Calculated properties

DFT-HSE06 run on LaLuAl2O6 (space group I-42m), +2.4% biaxial strain in the (100) plane finished: calculated band gap = 5.15 eV
MACE-MPA-0 (machine-learned potential) run on Ni-Pt compound NiPt (space group Pm-3m) finished: volume = 13.5 Å³/atom
GW (G0W0 from PBEsol) run on ScInAlN3 (scandium indium aluminum nitride) (space group P3m1) finished: calculated smallest direct gap = 3.520 eV
HSE06@PBE run on SrCaZr2O6 (strontium calcium zirconium oxide) (space group I-42m), under uniaxial strain of +2% in the [001] direction, other dimensions fixed finished: calculated smallest direct gap = 5.646 eV
r²SCAN+rVV10 run on Ge2SeTe, sheet, +0.5% biaxial strain in its plane finished: hole mass (harmonic mean over directions) = 0.157 m_e, energy relative to the unstrained cell = 0.303 meV/atom, mean in-plane stress, positive in tension = 0.591 N/m
DFT-PBEsol run on Mn-Co-Pt compound MnCoPt2 (space group Pmmm), -3.6% uniaxial deformation along [100] finished: longest distance from Co to its first shell of neighbours = 2.694 Å, mean transverse strain = 0.874 %
DFT-PBEsol run on VS2, sheet, +1.2% biaxial strain in its plane (remark: doubtful) finished: density of states within about 0.2 eV of the Fermi level = 0.749 states/eV per atom, largest spin moment on one atom = 0.146 μB
rev-vdW-DF2 run on Ag-Co-Al compound Ag2CoAl (space group P4/mmm), at 6 GPa (remark: without LO-TO splitting) finished: highest zone-center phonon = 284 cm-1